Simulation summary

formula	space group	theory	calculated band gap [eV]
PbSi4C	P3m1	rev-vdW-DF2	0.0
rhombohedral Al₄HgAs₄Se	R3m	HSE06	1.9